At the WC level, a W substitutional on Ti in perovskite YTiO3 (Pnma) (1 of 8 replaced) (remark: doubtful: it includes the strain energy of another functional's geometry) shows a substitution energy of 5.04 eV.
At the r2SCAN+SOC level, an Al substitutional on Ga (next to 4 Cu, 9 Ga and 1 Sc) in ScCu5Ga7 (Cm) (1 of 14 replaced) (remark: doubtful: it includes the strain energy of another functional's geometry) shows a substitution energy of -0.10 eV.